Formula, Symmetry, Theory, Result
monoclinic Mg(HSO4)2·H2O, "P2_1/c, monoclinic", r2SCAN+rVV10, ⟨V_Bader⟩(Mg) 4.6 Å^3; ⟨V_Bader⟩(H) 1.7 Å^3; ⟨V_Bader⟩(S) 3.5 Å^3; ⟨V_Bader⟩(O) 15.3 Å^3
RbNpCl6, P-31c, r2SCAN+U, energy above the hull (EAH) 29 meV/atom; D_calc 3.24 g/cc